Calculated properties

Q: What does r²SCAN+rVV10 give for a 6-atom Au cluster on bare α-Al2O3(0001) (lowest flat-lying form) (remark: the flat form isn't level)?
A: The minimum intra-cluster Au-Au bond length is 2.61 Å, the closest contact with a surface O atom is 2.37 Å, the net Bader charge of the cluster is -0.38 e, the net Hirshfeld spin moment of the cluster is 0.0 Bohr magnetons and the cluster–support adhesion energy, E_adh (gas-phase cluster fixed in the adsorbed geometry as reference, positive for binding) is 4.26 eV.

Task: estimate the GGA-PBEsol result for an adsorbed gold cluster of 3 atoms on the clean Ti-terminated TiN(111) surface (lowest flat-lying form) (remark: the slab's magnetism may be an artefact).
Answer: minimum intra-cluster Au-Au bond length 2.97 Å, closest contact with a surface Ti atom 2.66 Å, net Bader charge of the cluster -2.35 e, net Hirshfeld spin moment of the cluster 0.0 Bohr magnetons and cluster–support adhesion energy, E_adh (gas-phase cluster fixed in the adsorbed geometry as reference, positive for binding) 10.45 eV

Q: What does r²SCAN+rVV10 give for Au2 cluster on Cu(111) (lowest flat-lying form)?
A: The minimum intra-cluster Au-Au bond length is 2.79 Å, the closest contact with a surface Cu atom is 2.50 Å, the net Bader charge of the cluster is -0.57 e, the net Hirshfeld spin moment of the cluster is 0.0 Bohr magnetons and the cluster–support adhesion energy, E_adh (gas-phase cluster fixed in the adsorbed geometry as reference, positive for binding) is 4.93 eV.